When Zr4CdGa (I422) (+2% uniaxial strain along [110]) is calculated with OFR2, the density of states within about 0.2 eV of the Fermi level is 1.037 states/eV per atom. We ran rSCAN on Na2InAlSe4 (I-4) and found that its hole mass (harmonic mean over directions) is 0.644 m_e. We ran hybrid DFT (HSE06) on ordered K0.5Rb0.5Au (P4/mmm) (remark: doubtful: it includes the strain energy of another functional's geometry) and found that its energy of formation is -0.2 eV per atom. We ran DFT (r2SCAN) on B5NAs4 (Imm2) and found that its lowest optical phonon at the zone centre (negative if imaginary) is -331.5 cm⁻¹. When Hf2PbSiO8 (Cmm2) is calculated with LDA+U, the computed band gap is 1.3 eV. We ran vdW-DF2 on Ti3W5 (Im-3m) and found that its lowest optical phonon at the zone centre (negative if imaginary) is 102.7 cm⁻¹. We ran PET-OMAD-S+D3(BJ) (machine-learned potential) on Rb2MgC2O6 (R-3m) and found that its bulk modulus is 62 GPa. We ran hybrid DFT (HSE06) on Cs3SO4F (P-43m) and found that its energy of formation is -2.1 eV per atom. When HfTaB4 (Pmmm) is calculated with DFT (r2SCAN), the energy of formation is -0.9 eV per atom. When Ni2Au (Fd-3m) is calculated with DFT (r2SCAN), the lattice constant a is 6.716 Å, the density is 13.79 g/cm³ and the mean distance to the nearest neighbour is 2.511 Å. We ran r2SCAN+D3(BJ) on Cs5H4F (R-3m) and found that its energy of formation is -0.8 eV per atom. When Sc3FeO (Pm-3m) is calculated with DFT (r2SCAN), the volume is 16 Å³ per atom.